DFT results

Compound & Symmetry & System & Theory & Result \\
\hline
ZrIr$_{7}$ & Fm$\bar{3}$m & +2% uniaxial strain along [110] & DFT-r2SCAN & density of states within about 0.2 eV of the Fermi energy 0.713 states/eV per atom; E(ε) − E(0) 8.911 meV per atom; σ$_{uniaxial}$ (tensile > 0) 9.333 GPa \\
Ti2RuNi2Al5 & P4/mmm & - & N12 & density of states within about 0.2 eV of the Fermi energy 0.615 states/eV per atom \\
Ca$_{2}$RuPtO$_{6}$ & C2/m & - & r²SCAN+SOC & density of states within about 0.2 eV of the Fermi energy 0.090 states/eV per atom; largest local spin magnetic moment μ$_{spin}$ 1.497 Bohr magnetons; maximum absolute m$_{orb}$ over all atomic sites 0.076 Bohr magnetons \\
Nb$_{5}$Ag & Cmmm & - & DFT-r2SCAN & density of states within about 0.2 eV of the Fermi energy 0.910 states/eV per atom \\
La$_{2}$AlSi & Amm2 & -3% biaxial strain in the (010) plane & optB88-vdW & density of states within about 0.2 eV of the Fermi energy 0.732 states/eV per atom; E(ε) − E(0) 16.04 meV per atom; average in-plane stress (tensile positive) -3.222 GPa \\
Co$_{2}$Cu$_{3}$ & R$\bar{3}$m & - & PBEsol+SOC & density of states within about 0.2 eV of the Fermi energy 0.567 states/eV per atom; largest local spin magnetic moment μ$_{spin}$ 1.594 Bohr magnetons; maximum absolute m$_{orb}$ over all atomic sites 0.077 Bohr magnetons \\
La4GeAsTe2 & P2/m & - & DFT-PBEsol & density of states within about 0.2 eV of the Fermi energy 0.336 states/eV per atom \\
W2Pd3Pt3 & C222 & - & r²SCAN+SOC & density of states within about 0.2 eV of the Fermi energy 0.605 states/eV per atom \\
Pb$_{4}$HgSTe$_{4}$ & I4mm & - & optB88-vdW & density of states within about 0.2 eV of the Fermi energy 0.393 states/eV per atom \\
Ni$_{2}$Pd$_{5}$ & C2/m & - & DFT-r2SCAN & density of states within about 0.2 eV of the Fermi energy 1.180 states/eV per atom; spin polarisation of the electronic states near the Fermi level -73.17 %; largest local spin magnetic moment μ$_{spin}$ 1.061 Bohr magnetons \\
SnPt$_{2}$S$_{2}$Se$_{4}$ & P3m1 & +2.4% uniaxial strain along [1-100] & HSE06+D3(BJ) & density of states within about 0.2 eV of the Fermi energy 0.050 states/eV per atom \\
Al$_{4}$N$_{2}$PSb & Cm & on the lattice of Ga4N2PSb & rev-vdW-DF2 & density of states within about 0.2 eV of the Fermi energy 0.236 states/eV per atom \\
Sn$_{2}$TiTe$_{2}$Se$_{4}$ & C2/m & -1% biaxial strain in the (001) plane & SG4 & density of states within about 0.2 eV of the Fermi energy 0.577 states/eV per atom \\
Hf$_{3}$Pt & Pm$\bar{3}$n & - & DFT-HSE06 & density of states within about 0.2 eV of the Fermi energy 0.692 states/eV per atom \\
VTa$_{8}$ & I4/mmm & - & mBEEF & density of states within about 0.2 eV of the Fermi energy 1.439 states/eV per atom \\
LaRhP & I4$_{1}$md & - & DFT-HSE06 & density of states within about 0.2 eV of the Fermi energy 0.398 states/eV per atom \\
LaRu$_{2}$SiP & I4mm & - & DFT-r2SCAN & density of states within about 0.2 eV of the Fermi energy 0.414 states/eV per atom \\
Mg$_{5}$AgIn & P4/mmm & - & DFT-PBEsol & density of states within about 0.2 eV of the Fermi energy 0.326 states/eV per atom \\
BaYPb & I4/mmm & - & LAK & density of states within about 0.2 eV of the Fermi energy 0.362 states/eV per atom \\
Hf$_{4}$Ga$_{2}$S & C2/m & - & DFT-r2SCAN & density of states within about 0.2 eV of the Fermi energy 0.555 states/eV per atom \\
Mg2Be2S3Te & Pmmm & - & TM & density of states within about 0.2 eV of the Fermi energy 0.092 states/eV per atom \\
NbMn$_{2}$Fe & P4/mmm & - & rVV10 & density of states within about 0.2 eV of the Fermi energy 1.187 states/eV per atom; ⟨v$_{F}$⟩ 2.420 10⁵ m/s; spin polarisation of the electronic states near the Fermi level 44.61 %; G$_{H}$ 75.11 GPa; VRH Young's modulus 200.7 GPa; single-crystal elastic constant C11 283.4 GPa \\
Mo$_{5}$Co & Cmmm & - & DFT-r2SCAN & density of states within about 0.2 eV of the Fermi energy 0.730 states/eV per atom; spin polarisation of the electronic states near the Fermi level 6.70 %; largest local spin magnetic moment μ$_{spin}$ 1.830 Bohr magnetons \\
Sr$_{2}$Pd$_{4}$As$_{3}$ & I$\bar{4}$m2 & - & DFT-PBEsol & density of states within about 0.2 eV of the Fermi energy 0.462 states/eV per atom \\